W(110) with Ni in a quarter of its top layer; r²SCAN+rVV10 (remark: the added element's arrangement is assumed); mean d-band energy of surface-layer Ni relative to the Fermi energy -1.64 eV; mean d-band energy of surface-layer W relative to the Fermi energy -0.04 eV
nickel (110) surface; RPBE; mean d-band energy of surface-layer Ni relative to the Fermi energy -1.35 eV